tetragonal Sc2OsPb (space group P4/mmm); r²SCAN; energy width of the hyperbolic regime: 0.00 eV; C*_ab: 2; L* value: 77; redness (a*): 1; colour coordinate b*: 1; lowest of the three principal plasma energies: 4.55 eV
orthorhombic TaCoB2 (space group Pnma); r²SCAN; energy width of the hyperbolic regime: 0.00 eV; C*_ab: 4; L* value: 75; redness (a*): 2; colour coordinate b*: 3; lowest of the three principal plasma energies: 1.90 eV